Simulation summary

DFT (PBEsol) predicts that La<sub>4</sub>Pb<sub>3</sub>SiO<sub>4</sub> (space group #107) has a calculated density of 7.756 g/cm³, an average nearest-neighbor distance of 2.600 angstrom, a lattice parameter along the a axis of 5.730 angstrom, a lattice parameter c of 16.55 angstrom and an average Si-site bond length (4 nearest neighbors) of 3.084 angstrom.